{"compound": "Cu on a Ni site at the Σ9 (221)[1-10] symmetric tilt grain boundary of CsCl-structured NiAl", "system": "one solute per 0.74 nm² of boundary area", "method": "DFT-r2SCAN", "remark": "not checked against measurements", "segregation energy from a substitutional site in bulk NiAl (negative if bound) (most stable site) [eV]": -0.36}